Simulation summary

[ωB97M-V without VV10//ωB97X-D3(BJ)] gaseous Co(CO)2(NO), name: dicarbonyl(nitrosyl)cobalt (remark: spin-contaminated): electric dipole moment = 2.23 D
[PBE0-D3(BJ)] gaseous VF4: molecular dipole moment = 0.00 D, HOMO energy level = -8.68 eV, calculated frontier orbital energy gap = 4.17 eV, zero-point vibrational energy (ZPVE) = 23.6 kJ/mol, standard absolute molar entropy, 298 K = 330 J/(mol K), harmonic frequency of the strongest IR band = 822 cm^-1
[PBE0-D3(BJ)] gaseous Al(CH2CHCH2)(CH3)2: μ = 0.73 D, HOMO energy level = -6.56 eV, calculated HOMO-LUMO gap (E_LUMO − E_HOMO) = 5.96 eV, zero-point vibrational energy (ZPVE) = 370.7 kJ/mol, S⦵ at 298 K = 398 J/(mol K)
[scalar-relativistic r2SCAN] isolated system of one neutral cobalt atom and one neutral tantalum atom, lowest electronic state found, positive if the Ta end is positive: electric dipole moment μ(r = 1.3 Å) = 0.69 D, electric dipole moment μ(r = 1.4 Å) = 0.84 D, electric dipole moment μ(r = 1.5 Å) = 1.05 D, electric dipole moment μ(r = 1.6 Å) = 1.25 D, electric dipole moment μ(r = 1.8 Å) = 1.51 D, electric dipole moment μ(r = 2 Å) = 1.46 D
[scalar-relativistic r2SCAN] isolated system of one neutral beryllium atom and one neutral argon atom, lowest electronic state found, positive if the Ar end is positive: electric dipole moment μ(r = 3.5 Å) = 0.25 D
[scalar-relativistic r2SCAN] isolated system of one neutral titanium atom and one neutral thallium atom, lowest electronic state found, positive if the Tl end is positive: electric dipole moment μ(r = 1.3 Å) = -0.93 D, electric dipole moment μ(r = 1.4 Å) = -1.46 D, electric dipole moment μ(r = 1.5 Å) = -1.60 D, electric dipole moment μ(r = 1.6 Å) = -1.48 D, electric dipole moment μ(r = 1.8 Å) = -1.82 D, electric dipole moment μ(r = 2 Å) = -1.71 D
[ωB97M-V without VV10//ωB97X-D3(BJ)] gaseous HfCp(NH2), name: amido(cyclopentadienyl)hafnium (remark: spin-contaminated): electric dipole moment = 0.54 D
[ωB97M-V without VV10//ωB97X-D3(BJ)] gaseous [AlI3]2, name: aluminium triiodide dimer: electric dipole moment = 0.89 D
[PBE0-D3(BJ)] gaseous [Cu(iPr-amd)]2, iPr-amd: N,N'-diisopropylacetamidinato: molecular dipole moment = 0.00 D, HOMO energy level = -4.89 eV, calculated frontier orbital energy gap = 4.64 eV, zero-point vibrational energy (ZPVE) = 1290.7 kJ/mol, standard absolute molar entropy, 298 K = 754 J/(mol K), harmonic frequency of the strongest IR band = 1601 cm^-1
[ωB97M-V without VV10//ωB97X-D3(BJ)] gaseous (CF3)2C=CH2, name: hexafluoroisobutene: electric dipole moment = 2.73 D, electronic contribution to the mean static polarizability = 8.08 Å³
[PBE0-D3(BJ)] gaseous HfPh(OMe)3: molecular dipole moment = 2.07 D, HOMO energy level = -6.86 eV, calculated frontier orbital energy gap = 6.37 eV, zero-point vibrational energy (ZPVE) = 561.8 kJ/mol, standard absolute molar entropy, 298 K = 595 J/(mol K), harmonic frequency of the strongest IR band = 1225 cm^-1
[ωB97M-V without VV10//ωB97X-D3(BJ)] gaseous NiCl2(PH3), name: dichloro(phosphine)nickel: electric dipole moment = 4.84 D
[ωB97X-D3(BJ)] gaseous SiH2(N(CH3)2)(OCHO): electric dipole moment = 1.55 D
[PBE0-D3(BJ)] gaseous SbCl2(SH): molecular dipole moment = 1.75 D, HOMO energy level = -8.00 eV, calculated frontier orbital energy gap = 6.11 eV, zero-point vibrational energy (ZPVE) = 29.9 kJ/mol, standard absolute molar entropy, 298 K = 359 J/(mol K), harmonic frequency of the strongest IR band = 351 cm^-1
[scalar-relativistic r2SCAN] isolated system of one neutral silver atom and one neutral mercury atom, lowest electronic state found, positive if the Hg end is positive: electric dipole moment μ(r = 0.9 Å) = 1.26 D, electric dipole moment μ(r = 1 Å) = 0.05 D, electric dipole moment μ(r = 1.1 Å) = -0.56 D, electric dipole moment μ(r = 1.2 Å) = -0.37 D, electric dipole moment μ(r = 1.3 Å) = 1.03 D, electric dipole moment μ(r = 1.4 Å) = 0.18 D
[ωB97M-V without VV10//ωB97X-D3(BJ)] gaseous MoFCl5, name: pentachlorofluoromolybdenum: electric dipole moment = 0.87 D